First-principles data

Q: What does DFT-r2SCAN give for Sc_Si substitutional defect in the Si core of a pure-edge Lomer dislocation in cubic SiC in No. 216 (Burgers vector 1/2⟨110⟩, line along ⟨110⟩, glide plane (001), core structure: 5/7 ring, one defect per 12.3 Å of line) (remark: the crystal between the cell's cores is strongly sheared)?
A: The distance between Sc and its closest neighboring atom at the core, charge -1 is 2.15 Å, the q_Löwdin(Sc) at the dislocation core, defect charge q = -1 is 1.10 e, the distance r from the core center, most stable site, charge state -1 is 1.8 Å and the ΔV/V (Voronoi) of its most favorable site in the clean core (q = -1) is 14.5 %.